{"compound": "AuRbH₃", "space_group": "I4/mmm", "system": "(112) surface plane", "method": "r²SCAN+rVV10", "specific surface energy [J/m^2]": 0.30}
{"compound": "Al₂MgTe₄", "space_group": "I4̄2m", "system": "(101) surface plane", "method": "r²SCAN+rVV10", "specific surface energy [J/m^2]": 0.51}
{"compound": "AgTlTe", "space_group": "Pnma", "system": "(210) surface plane", "method": "r²SCAN+rVV10", "remark": "perhaps lowered by a distortion", "specific surface energy [J/m^2]": 0.44}
{"compound": "HfHo₂O₂N₂", "space_group": "Pbam", "system": "(121) surface plane", "method": "r²SCAN", "specific surface energy [J/m^2]": 1.54}
{"compound": "ZnAs2", "space_group": "P41212", "system": "(001) surface", "method": "r²SCAN+rVV10", "specific surface energy [J/m^2]": 0.58}
{"compound": "ordered Ge₀.₁₂₅Si₀.₈₇₅C", "space_group": "P4̄m2", "system": "(111) surface plane", "method": "r²SCAN", "specific surface energy [J/m^2]": 3.13}
{"compound": "PbCs₂Ge", "space_group": "P4̄2c", "system": "(110) surface plane", "method": "r²SCAN", "specific surface energy [J/m^2]": 0.20}
{"compound": "TaAg₃Se₂S₂", "space_group": "Pmn2₁", "system": "(120) surface plane", "method": "r²SCAN+rVV10", "specific surface energy [J/m^2]": 0.25}
{"compound": "InGaSe3", "space_group": "Cm", "system": "(010) surface", "method": "r²SCAN+rVV10", "specific surface energy [J/m^2]": 0.50}
{"compound": "Nb₂BaKO₆", "space_group": "Fm3̄m", "system": "(211) surface plane", "method": "r²SCAN", "specific surface energy [J/m^2]": 1.22}
{"compound": "VF₂", "space_group": "Pbcn", "system": "(221) surface plane", "method": "r²SCAN", "specific surface energy [J/m^2]": 0.87}
{"compound": "VLiO₃", "space_group": "P2₁/c", "system": "(010) surface plane", "method": "r²SCAN", "specific surface energy [J/m^2]": 0.47}
{"compound": "Sn₂Ag₂Te₃", "space_group": "P2₁/c", "system": "(010) surface plane", "method": "r²SCAN+rVV10", "specific surface energy [J/m^2]": 0.39}
{"compound": "ordered CdIn₃SnAs₀.₅P₄.₅", "space_group": "P2", "system": "(001) surface plane", "method": "r²SCAN+rVV10", "specific surface energy [J/m^2]": 0.93}
{"compound": "VCr3Si", "space_group": "R3m", "system": "(20-25) surface", "method": "r²SCAN", "remark": "may be polar", "specific surface energy [J/m^2]": 2.51}
{"compound": "NaI", "space_group": "P6₃/mmc", "system": "(112̄0) surface plane", "method": "r²SCAN", "specific surface energy [J/m^2]": 0.12}